formula, symmetry, method, shear modulus [GPa], Young's modulus [GPa], Poisson ratio, density [g/cm³], hydrostatic bulk modulus [GPa], universal anisotropy index
C8H8Br2N2O3, Cc, r2SCAN+rVV10, 6.7, 17.4, 0.31, 2.26, 14.1, 0.64
YMgGa4, "Immm, orthorhombic", DFT (r2SCAN), 50.5, 122, 0.21, 5.68, 70.3, 0.15